With rev-vdW-DF2, we obtain for an ordered monolayer of the sulfonic acid C6H6O3S (R-SO3H → RSO3* + H*, R = phenyl, H* on a surface anion) on bare (0001) surface of α-Al2O3 (remark: this kind of calculation missed its lab check; at one density or more, includes a rearrangement of the surface) a most stable coverage by energy per molecule (among 2.56, 3.41 and 5.11) of 2.56 molecules/nm². With r2SCAN+rVV10 on rev-vdW-DF2 geometries, we obtain for an ordered monolayer of the thiol C7H8S (R-SH → RS* + ½ H2, R = benzyl) on bare W(110) surface (remark: this kind of calculation missed its lab check) a most stable coverage by energy per molecule (among 3.54, 4.04 and 4.72) of 3.54 molecules/nm². Calculations on an ordered monolayer of the sulfonic acid C6H6O3S (R-SO3H → RSO3* + ½ H2, R = phenyl) on bare Cu(111) surface with BEEF-vdW on rev-vdW-DF2 geometries (remark: this kind of calculation missed its lab check) yield a most stable coverage by energy per molecule (among 3.64, 4.55 and 5.21) of 4.55 molecules/nm². With optB88-vdW on rev-vdW-DF2 geometries, we obtain for an ordered monolayer of the carboxylic acid C7H6O2 (R-COOH → RCOO* + H*, R = phenyl, H* on a surface anion) on adsorbate-free monoclinic HfO2(-111) surface (remark: this kind of calculation missed its lab check) a grafting density that minimizes the energy per molecule (candidates 2.29 and 4.58) of 2.29 molecules/nm². Calculations on an ordered monolayer of the thiol C6H6S (R-SH → RS* + H*, R = phenyl, H* on a surface anion) on anatase-type TiO2 with a clean exposed (101) plane with BEEF-vdW on rev-vdW-DF2 geometries (remark: this kind of calculation missed its lab check; at one density or more, protons moved, so the layer isn't quite the equation's product) yield a most stable coverage by energy per molecule (among 2.58, 3.45 and 5.17) of 2.58 molecules/nm². Calculations on an ordered monolayer of the thiol C11H25NS (R-SH → RS* + ½ H2, R = 11-aminoundecyl) on bare Ru(0001) surface with r2SCAN+rVV10 on rev-vdW-DF2 geometries (remark: this kind of calculation missed its lab check) yield a most stable coverage by energy per molecule (among 3.97, 4.54 and 5.29) of 3.97 molecules/nm².